DFT results

Q: What does DFT-r2SCAN give for NiCoTi<sub>2</sub>Si<sub>2</sub> (space group No. 26)?
A: The mean interatomic distance between nickel and its 4 nearest neighbouring atoms is 2.314 Å.

Q: What does DFT-r2SCAN give for V<sub>4</sub>NiCu<sub>3</sub>O<sub>14</sub> (space group No. 1)?
A: The mean interatomic distance between nickel and its 4 nearest neighbouring atoms is 1.972 Å.

Task: estimate the DFT-r2SCAN result for CuNi3O4 (space group Fmmm).
Answer: mean interatomic distance between nickel and its 4 nearest neighbouring atoms 1.866 Å

Task: estimate the DFT-r2SCAN result for NiCo<sub>3</sub>W<sub>3</sub>NbGe<sub>4</sub> (space group No. 6).
Answer: mean interatomic distance between nickel and its 4 nearest neighbouring atoms 2.323 Å and mean interatomic distance between cobalt and its 4 nearest neighbouring atoms 2.325 Å